crystal; space group; case; functional; result
MgIrAgIn; F4̄3m; point defect Cu_Ag, 1-in-8 replacement; DFT (r2SCAN); average DOS within approximately ±0.4 eV of the Fermi level 0.369 states/eV per atom
manganese mononitride (MnN); I4/mmm; point defect B_N, 1-in-16 replacement; DFT (r2SCAN); substitution energy E_sub 2.11 eV